First-principles data

TASK run on AlInPSb (space group Cc), (010) surface plane, film 12.7 angstroms in thickness finished: computed band gap = 1.7 eV
PBEsol run on BeZnTeS (space group Cm) finished: shear modulus (Hill average) = 35.53 GPa, Young's modulus (Hill average) = 90.60 GPa, highest zone-centre vibration of the computed cell = 515.8 cm⁻¹, energy of mixing from BeZnTe2 and BeZnS2 in the R3m structure = 60.39 meV/atom, Poisson's ratio (Hill average) = 0.275, longitudinal speed of sound in a polycrystal = 4.921 km/s
HSE06 run on Sr2Cu (space group I4/mcm), (101) surface, 12.9 Å film finished: density of states within about 0.2 eV of the Fermi level = 0.621 states/eV per atom
r2SCAN+SOC run on CaSr3Ba3 (space group P63/m), (0001) surface plane, film 6.9 angstroms in thickness finished: work function = 2.4 eV